Computed values

TiPt2Se5Te (space group Cm) (at 3 GPa) was studied in r2SCAN+D3(BJ), where its longest distance from Te to its first shell of neighbours equals 2.859 Å and its change in volume equals -6.914 %.

ordered ZnS0.25Se0.25Te0.5 (space group Cm) ([010] axis strained uniaxially by -3%) was studied in HSE06, where its longest distance from Te to its first shell of neighbours equals 2.661 Å and its mean transverse strain equals 0.813 %.

Within r2SCAN+rVV10, PtTe5 (space group Cmmm) (at 3 GPa) is found to have a longest distance from Te to its first shell of neighbours of 3.255 Å and a change in volume of -6.877 %.

ordered Cd0.75Zn0.25Te (space group Amm2) ([100] axis strained uniaxially by +1.5%) was studied in HSE06, where its longest distance from Te to its first shell of neighbours equals 2.853 Å and its mean transverse strain equals -0.468 %.